Calculated properties

Q: What does rVV10 give for InNiRhHg (F-43m) (remark: without LO-TO splitting)?
A: The maximum zone-center phonon frequency (no LO-TO splitting) is 164 cm^-1.

Task: estimate the HSE06 result for SrIr2B2 (Fddd).
Answer: computed band-gap energy 0.0 eV

Q: What does r2SCAN give for NiO2F (C222_1)?
A: The E_form is -0.8 eV atom⁻¹.

Q: What does HSE06 give for ordered CdS0.25Se0.75 (Pm) (under biaxial strain of +1.6% in the (001) plane)?
A: The computed band-gap energy is 1.5 eV.

Task: estimate the PBEsol result for ordered HgS0.5Te0.5 (I-42d).
Answer: E_form -0.1 eV atom⁻¹

Task: estimate the r2SCAN result for Al2Cu2SSe3 (C2).
Answer: frequency of the lowest Γ-point optical mode (negative values denote imaginary frequencies) 66.15 cm^-1

Q: What does rVV10 give for CdTi2Cl4 (C2/m) (2 GPa)?
A: The atomic volume is 23 Å³ per atom.

Q: What does HSE06 give for GaScLi2Te4 (I-4)?
A: The computed band-gap energy is 2.2 eV.

Q: What does PBEsol give for AlNiCoNb (F-43m) (6 GPa)?
A: The computed band-gap energy is 0.0 eV.

Task: estimate the HSE06 result for GaAsSSe3 (P1).
Answer: conduction-band effective mass 0.71 m_0

Q: What does PBEsol give for CoAlF6 (R-3)?
A: The net magnetization is 0.5 μB/atom.

Task: estimate the optB86b-vdW result for LuBaTe2 (P4/mmm).
Answer: computed band-gap energy 0.0 eV

Task: estimate the optB86b-vdW result for Heusler Co2MnSb (Fm-3m).
Answer: near-Fermi-level density of states (DOS, window half-width ≈ 0.2 eV) 0.679 states/eV per atom, average electron speed at the Fermi level 2.830 10⁵ m/s, spin polarization near E_F -34.64 % and maximum site-projected spin moment 3.431 μB

Q: What does r2SCAN give for AlSnO3 (P-31m)?
A: The computed band-gap energy is 2.6 eV.

Q: What does PBEsol give for Pb4RuP4 (P1)?
A: The frequency of the lowest Γ-point optical mode (negative values denote imaginary frequencies) is 48.68 cm^-1.

Q: What does r2SCAN-L give for GaInHf4N2 (P-6m2)?
A: The near-Fermi-level density of states (DOS, window half-width ≈ 0.2 eV) is 0.300 states/eV per atom.